Computed values

Calculations on LaIr3Si2 (P6/mmm) (-1% biaxial strain in the (0001) plane) with PBE yield a calculated electronic band gap of 0.0 eV.